rev-vdW-DF2 run on hydroxylated (101) face of α-cristobalite SiO2 with 4.9 OH nm⁻² present as single silanols, band of the Si-H stretch of SiH bonded to two N and O (one mode per cell) at the reacting site after the step O-SiMe3* + SiH(NMe2)3 → O-SiH(NMe2)2* + SiMe3(NMe2) (earlier: SiMe3(NMe2) binds at O-H and loses NMe2 as HNMe2), computational cell 1.6 nm² in area (remark: such values missed their lab check in r2SCAN+rVV10; the product may have lower forms) finished: harm. freq. = 2195 cm-1
PBEsol at r2SCAN's lattice run on θ-alumina, defect pair of Ga replacing Al and a H interstitial, charge -1, C1 symmetry, local vibrational mode: the 3rd highest of 3, a bend or wag of H across its bonds to Al and Al finished: harm. freq. = 1166 cm-1